First-principles data

Crystal  System  Theory  Remark  Result
the reaction AlClI2* → AlClI* + I* on Al-terminated Al3Ta(110)  -  r²SCAN+rVV10//rev-vdW-DF2  this method puts whole depositions too far uphill  reaction energy (each species adsorbed separately) 0.37 eV
the reaction SiF3CH3* → SiF2CH3* + F* on Si-terminated hexagonal MoSi2(10-11)  -  optB88-vdW//rev-vdW-DF2  not checked against measurements  reaction energy (each species adsorbed separately) 0.10 eV
non-crystalline SiO2 with 4.1 surface OH per nm²  reaction O-H* + (O)2WCl3* → (O)3WCl2* + HCl (later ligand exchange; following O-H* + WCl5 → O-WCl4* + HCl and then O-H* + O-WCl4* → (O)2WCl3* + HCl; the grafted W is bonded to two O of the surface), 1.45 nm² surface cell  rev-vdW-DF2//r²SCAN+rVV10  not checked against measurements; one patch of a glass that a learned potential made  reaction energy (to the separated products, at the best site found) 0.89 eV
dissociation of adsorbed AlHI into AlH* and I* on Al-terminated θ-CuAl2(001)  -  rev-vdW-DF2  this method puts whole depositions too far uphill  reaction energy (each species adsorbed separately) -0.05 eV
H-Si(111) surface with each top Si atom singly terminated  etch step (*Si)3Si• + Br2(g) → (*Si)3SiBr + Br(g) (the dangling bond taking Br from Br2), 1.15 nm² surface cell  HSE06-D3(BJ)//r²SCAN+rVV10 with a ωB97M-V cluster correction  not checked against measurements; its electronic state is in doubt; without the halogen atom's spin-orbit coupling  reaction energy (from the separated reactants to the adsorbed products, before desorption) -2.03 eV
non-crystalline HfO2 with 6.7 surface OH groups per square nanometer  reaction O-H* + HfCp(NMe2)3 → O-Hf(C5H5)(NMe2)2* + HNMe2 (HfCp(NMe2)3 = (cyclopentadienyl)tris(dimethylamido)hafnium) at a full inhibitor layer of aniline (bound by aniline + OH* → C6H6N* + H2O; 4.2 per nm²), 1.19 nm² supercell  ωB97M-V//r²SCAN+rVV10  not checked against measurements; a surface atom is drawn up, over an unknown barrier; one patch of a glass that a learned potential made  reaction energy (from the separated reactants to the separated products) 0.86 eV
H/Ge(110) surface, H-covered everywhere but the reaction site  reaction Br* + H* → HBr(g) (recombinative desorption) at two bonded surface atoms (Ge-Br and Sn-H), 1.36 nm² surface cell  r²SCAN+rVV10  not checked against measurements  reaction energy (to the separated products) 1.84 eV; reaction energy (to the adsorbed products, before desorption) 1.54 eV; desorption energy of the gaseous product 0.30 eV
*CH3C(CH)NCCHN → *CH3C(C)NCCHN + *H on the Al/Co-terminated CoAl(110) facet  -  RPBE//rev-vdW-DF2  not checked against measurements  reaction energy (each species adsorbed separately) -0.43 eV
*CH3CHCH → *CH2CHCH + *H on the N/Ti-terminated TiN(100) facet  -  optB88-vdW//rev-vdW-DF2  not checked against measurements  reaction energy (each species adsorbed separately) 0.97 eV
a-WO3 surface (4.1 OH nm⁻²) representing the native oxide of tungsten  reaction O-H* + Hf(MeCp)2Me(OMe) → O-Hf(MeCp)2Me* + MeOH (Hf(MeCp)2Me(OMe) = methoxo(methyl)bis(methylcyclopentadienyl)hafnium), 1.46 nm² supercell  ωB97M-V//r²SCAN+rVV10  not checked against measurements; one patch of a glass that a learned potential made  reaction energy (from the separated reactants to the adsorbed products) -1.60 eV; reaction energy (from the separated reactants to the separated products) -0.96 eV; desorption energy of the gaseous product 0.64 eV
non-crystalline InGaZnO4  reaction Zn-O + HF → Zn-F + H-O of one molecule with one Zn-O bond, one typical site, d(Zn–O) = 1.99 Å, ∠Zn–O–X = 107°, 108° and 126° to this bond, attacked Zn coordination 4 O, leaving O coordination 3 Zn + 1 In  rev-vdW-DF2 on r²SCAN+rVV10 geometries  the same calculation in r2SCAN+rVV10 missed its lab check on reaction energies; a learned potential made the glass; other bonds change too; the search is unsure in glasses with a metal; the molecule falls apart with no barrier  reaction energy (from the free gas and the empty glass, negative if favourable) 0.46 eV
TiSi2(131) surface step SiClF3(ad) → SiClF2(ad) + F(ad) (Strukturbericht C54, Si/Ti-terminated, cell edges a < b < c)  -  RPBE//rev-vdW-DF2  not checked against measurements  reaction energy (each species adsorbed separately) -1.51 eV
W(110) (clean surface)  reaction HfCl4 → HfCl3* + Cl* at a full inhibitor layer of 1,2-ethanedithiol (bound by ethanedithiol → C2H4* + 2 S* + H2; 2.0 per nm²), 1.48 nm² supercell  r²SCAN+rVV10  not checked against measurements; the inhibitors move aside, over an unknown barrier  reaction energy (from the separated reactants to the adsorbed products) -1.16 eV
a-SiCN:H (39 at.% H, Si36N22C28H54)  reaction Si-N + HF → Si-F + H-N of one molecule with one Si-N bond, at one 1.77 Å bond picked for a low transition state, with the attacked Si bonded to 1 H and 3 N, and the leaving N to 1 H and 2 Si at angles of 114° and 126° to the bond  rev-vdW-DF2 on r²SCAN+rVV10 geometries  the same calculation in r2SCAN+rVV10 missed its lab check on reaction energies; the glass is a bond-switching model  reaction energy (from the free gas and the empty glass, negative if favourable) -0.90 eV
amorphous Si3N4 surface with 4.3 NH2 nm⁻² and 4.3 NH nm⁻²  reaction [C2H3O2]* + Hf(NMe2)4 → NMe2* + [C2H3O2]Hf(NMe2)3 (Hf(NMe2)4 = tetrakis(dimethylamido)hafnium) at a full inhibitor layer of acetic acid (bound by AcOH + NH2* → C2H3O2* + NH3; 4.3 per nm²), 1.16 nm² supercell  HSE06-D3(BJ)//r²SCAN+rVV10  not checked against measurements; its edge-sharing tetrahedra may be unusually reactive; one patch of a glass that a learned potential made; the slab has a lower form  reaction energy (from the separated reactants to the adsorbed products) -1.15 eV; reaction energy (from the separated reactants to the separated products) -0.54 eV
(2×1)-reconstructed Si0.5Ge0.5(100) with each dimer atom capped by one H  reaction Si-H* + Ge2H6 → Si-GeH2(GeH3)* + H2, 1.22 nm² supercell  optB88-vdW//r²SCAN+rVV10  not checked against measurements; one random arrangement of the alloy  reaction energy (from the separated reactants to the adsorbed products) -0.66 eV; reaction energy (from the separated reactants to the separated products) -0.59 eV; desorption energy of the gaseous product 0.07 eV
N(CH3)2* → CH3NCH2* + H* step on the Al-terminated γ-TiAl(110) slab  -  RPBE//rev-vdW-DF2  not checked against measurements  reaction energy (each species adsorbed separately) 0.51 eV
surface reaction cyclo[CH(SiH)CHCHCHCH](ads) → cyclo[CH(Si)CHCHCHCH](ads) + H(ads) on ScSi(010) with Sc/Si termination (cell with c < a < b)  -  optB88-vdW//rev-vdW-DF2  not checked against measurements; the program warned about an electronic state  reaction energy (each species adsorbed separately) -0.16 eV
the reaction CH3C(C)CHCC* → CH3C(C)CHC* + C* on Ru(0001) precovered with 11.8 O per nm²  1.02 nm² cell  r²SCAN+rVV10//rev-vdW-DF2  not checked against measurements  reaction energy (each species adsorbed separately) 0.89 eV
elementary step *BN → *B + *N on Ir(211)  -  RPBE//rev-vdW-DF2  not checked against measurements  reaction energy (each species adsorbed separately) -0.13 eV
Cu(111) (clean surface)  reaction HfCp(NMe2)3 → Hf(C5H5)(NMe2)2* + NMe2* (HfCp(NMe2)3 = (cyclopentadienyl)tris(dimethylamido)hafnium) at a full inhibitor layer of methanesulfonic acid (bound by MeSO3H → CH3SO3* + ½ H2; 5.4 per nm²), less one molecule per cell,, 1.48 nm² supercell  rev-vdW-DF2//r²SCAN+rVV10  not checked against measurements; the inhibitors move aside, over an unknown barrier; the reference layer relaxed to a lower form  reaction energy (from the separated reactants to the adsorbed products) 0.88 eV
non-crystalline Al2SiO5  reaction Si-O + H2O → Si-OH + H-O of one molecule with one Si-O bond, one site chosen for a low-lying TS, bond length 1.57 Å, attacked Si neighbors: 4 O, leaving O neighbors: 1 Si + 1 Al, Si–O–Al angle: 147°  r²SCAN+rVV10  this method missed its lab check on reaction energies; a learned potential made the glass; other bonds change too; the search is unsure in glasses with a metal; the attacked bond doesn't fully break  reaction energy (from the free gas and the empty glass, negative if favourable) -0.58 eV
Mo(110) (clean surface)  reaction MoO2Cl2 → MoO2Cl* + Cl*, 1.12 nm² supercell  RPBE//r²SCAN+rVV10  not checked against measurements; other bonds change too  reaction energy (from the separated reactants to the adsorbed products, with the surface annealed) -3.26 eV
elementary step *Al(N(CH3)3) → *Al + *N(CH3)3 over Rh(111)  -  optB88-vdW//rev-vdW-DF2  this method puts whole depositions too far uphill  reaction energy (each species adsorbed separately) 0.27 eV
non-crystalline MgSiO3  reaction Mg-O + HF → Mg-F + H-O of one molecule with one Mg-O bond, for one 2.03 Å bond chosen for a low-energy transition state, attacked Mg bonded to 5 O, leaving O bonded to 1 Si and 2 Mg at 132° and 134° to that bond  r²SCAN on r²SCAN+rVV10 geometries  the same calculation in r2SCAN+rVV10 missed its lab check on reaction energies; a learned potential made the glass; other bonds change too; the search is unsure in glasses with a metal; the molecule falls apart with no barrier; the attacked bond doesn't fully break  reaction energy (from the free gas and the empty glass, negative if favourable) -1.26 eV
the reaction COH* → CO* + H* on Si-terminated tetragonal WSi2(112)  -  RPBE//rev-vdW-DF2  not checked against measurements  reaction energy (each species adsorbed separately) -0.66 eV
elementary step cyclo[C(CH2)CCHCHCH]* → cyclo[C(CH)CCHCHCH]* + H* on the Pt(111) surface  -  rev-vdW-DF2  not checked against measurements  reaction energy (each species adsorbed separately) 0.31 eV
Al(C2H5)F* → AlF* + C2H5* on Al/Ni-terminated NiAl(110)  -  optB88-vdW//rev-vdW-DF2  this method puts whole depositions too far uphill  reaction energy (each species adsorbed separately) 0.77 eV
surface step Si2H6* + Cl* ⟶ SiH3SiH2* + HCl* on CoSi2(111) terminated by Si  -  rev-vdW-DF2  not checked against measurements; an adsorbed state has a lower form, perhaps behind a barrier; a bond is so stretched that an adsorbate may be little more than its pieces  reaction energy (each species adsorbed separately) -0.36 eV
conversion of cyclo[CH2CH2CH2CH2CH2CH2CH2CH]* to cyclo[CH2CH2CH2CH2CH2CH2CHCH]* + H* over PtSi(011) (Si-terminated, axes chosen so that b < a < c)  -  r²SCAN+rVV10//rev-vdW-DF2  not checked against measurements  reaction energy (each species adsorbed separately) -0.38 eV
NH* + O* → OH* + N* on an Al-terminated RuAl(100) slab  -  r²SCAN+rVV10//rev-vdW-DF2  not checked against measurements  reaction energy (each species adsorbed separately) 0.21 eV
ligand dissociation (Al(CH3CH(CH2)CH3)3Br* → Al(CH3CH(CH2)CH3)2Br* + CH3CH(CH2)CH3*) on the Al termination of Al3Ti(110)  -  RPBE//rev-vdW-DF2  this method puts whole depositions too far uphill  reaction energy (each species adsorbed separately) -0.22 eV